Simulation summary

When the (101) facet of YCoSb2 (P4/nmm) (7.8 Å thick) is calculated with LDA (remark: doubtful: it includes the strain energy of another functional's geometry), the surface energy is 1.1 J/m².